| Formula | Space group | Case | Method | Remark | Result | experiment |
|---|---|---|---|---|---|---|
| RbLi2Sb | No. 166 | - | PET-MAD-S 1.6 (machine-learned potential) | - | formation energy -0.69 eV/atom | - |
| Mg2Hg2Se3Te | No. 156 | - | PBEsol | - | shear modulus (Hill average) 13.10 GPa; Young's modulus (Hill average) 35.86 GPa; elastic constant C11 64.18 GPa; elastic constant C12 39.73 GPa; elastic constant C13 32.30 GPa; elastic constant C33 72.34 GPa | - |
| rock-salt YN | No. 225 | -1.5% axial strain in the [001] direction | PBEsol | - | lowest optical phonon at the zone centre (negative if imaginary) 160.8 cm⁻¹ | - |
| Cs2SrMgI2Br4 | No. 139 | cell parameters taken from Cs2CaMgI2Br4 | DD-r2SCANH | - | computed smallest direct gap 6.600 eV | - |
| rhombohedral WS2 | - | - | PBEsol | - | computed band gap 1.10 eV | optical gap 2.07 eV (3R) |
| Hf2VSi2Ge | No. 65 | - | LDA | - | density of states within about 0.2 eV of the Fermi level 0.762 states/eV per atom | - |
| Mo2Co3Ag | No. 187 | - | EAM (force field) | - | elastic constant C44 37.16 GPa; Poisson's ratio (Hill average) 0.390; longitudinal speed of sound in a polycrystal 4.215 km/s; transverse speed of sound in a polycrystal 1.791 km/s; elastic Debye temperature 249.4 K | - |
| Zn8SeTe7 | No. 156 | - | DD-r2SCANH | - | computed smallest direct gap 1.908 eV | - |
| TaNb2VN4 | No. 25 | - | r2SCAN+SOC | - | volume 10.3 Å³/atom | - |
| CaAlSb | No. 139 | - | PBEsol | - | volume 24.6 Å³/atom | - |
| CuO | P42/mmc | +4.5% biaxial strain in the (100) plane | optB88-vdW | - | lowest optical phonon at the zone centre (negative if imaginary) 161.0 cm⁻¹ | - |
| Sr4Al6O12Te | No. 217 | - | HSE06 | - | computed band gap 3.82 eV | - |
| Ca4GaSn | No. 123 | - | PET-MAD-S 1.6 (machine-learned potential) | without LO-TO splitting | highest zone-center phonon 193 cm-1 | - |
| Cd5SeTe4 | No. 119 | - | PBEsol | - | hole mass (harmonic mean over directions) 0.141 m_e; shear modulus (Hill average) 14.28 GPa; Young's modulus (Hill average) 38.59 GPa; elastic constant C11 66.87 GPa; elastic constant C12 26.05 GPa | - |
| SrCa2LaRh | No. 123 | - | MS-B86bl | - | density of states within about 0.2 eV of the Fermi level 0.823 states/eV per atom | - |
| Ta2Ge | No. 139 | - | HISS | - | density of states within about 0.2 eV of the Fermi level 0.280 states/eV per atom; mean Fermi velocity 8.172 10⁵ m/s | - |